Q: What does hybrid DFT (HSE06) give for K2NaZnF6 in I4/m?
A: The theoretical band gap is 0.00 eV.

Task: estimate the DFT-PBEsol result for hexagonal gallium(III) selenide in P6$_{1}$ (+1% biaxial strain in the (10-10) plane).
Answer: theoretical band gap 0.85 eV
In the lab, unstrained Ga2Se3 (β, Cc) shows a band gap of 2.04 eV (77 K, indirect, electroabsorption).

Q: What does evGW0@r2SCAN give for rhombohedral ordered Hf$_{0.75}$Ti$_{0.25}$S$_{2}$ in R$\bar{3}$m?
A: The theoretical band gap is 1.86 eV.

Task: estimate the rev-vdW-DF2 result for TiTa2S2Se4 in P3m1.
Answer: theoretical band gap 0.00 eV

Q: What does HSE12 give for body-centered tetragonal indium?
A: The theoretical band gap is 0.00 eV.
Measurements on it find a band gap of 0 eV (a metal, no gap).

Q: What does HSE06@PBE give for orthorhombic lithium metasilicate in Cmc2$_{1}$ (+1.2% uniaxial strain along [010])?
A: The theoretical band gap is 7.02 eV.

Task: estimate the r2SCANh result for rhombohedral ordered Cd$_{0.4}$Zn$_{0.6}$Se$_{0.6}$Te$_{0.4}$ in R3m.
Answer: theoretical band gap 0.91 eV

Q: What does DFT-PBEsol give for tetragonal Ag8 Nb1 in I4/mmm?
A: The theoretical band gap is 0.00 eV.

Task: estimate the WC result for rhombohedral Ge1 In2 O6 Zn1 in R3 (-2.4% uniaxial strain along [0001]).
Answer: theoretical band gap 1.49 eV

Q: What does DFT (LDA) give for BaCa2Zn2CdSn in R3m?
A: The theoretical band gap is 0.00 eV.

Q: What does DFT (LDA) give for cubic manganese hexafluorotitanate in Fm$\bar{3}$m?
A: The theoretical band gap is 0.84 eV.

Q: What does HSE06+D3(BJ) give for orthorhombic carbon disulfide in Pbcn?
A: The theoretical band gap is 3.75 eV.

Task: estimate the HSEsol result for orthorhombic Co5 Ti6 in Immm (on the lattice of Co5Al6).
Answer: theoretical band gap 0.00 eV

Q: What does hybrid DFT (HSE06) give for Ba2InSnP in P21/m?
A: The theoretical band gap is 0.19 eV.

Task: estimate the rev-vdW-DF2 result for Ti3PtS8 in P-3m1.
Answer: theoretical band gap 0.00 eV

Q: What does hybrid DFT (HSE06) give for La3FeO6 in Cmc21?
A: The theoretical band gap is 4.29 eV.